Calculated properties

Compound	Space group	Theory	Remark	Energy of mixing from WCo2 and WIr2 in the Fd-3m structure [meV/atom]
W2CoIr3	R-3m	rVV10	not the ground state; doubtful: it includes the strain energy of another functional's geometry	-83.94